At the r2SCAN level, La₂GaSi₃ (Imm2) shows a reflection dip wavelength λ_dip of 450 nm and a reflectance at the dip minimum of 46 %.